Simulation summary

Calculations on ordered Ge0.2Si0.8C [I-4m2, no. 119] (+0.8% biaxial strain in the (001) plane) with PBE yield a strain energy per atom of 1.645 meV atom⁻¹ and a half-trace of the in-plane stress tensor (compression negative) of 3.154 GPa.